DFT results

Formula & Symmetry & Method & Volume [Å³/atom] \\
\hline
CaY2Au2AgIn3 & Cm & PET-MAD-S 1.6 (machine-learned potential) & 23.1 \\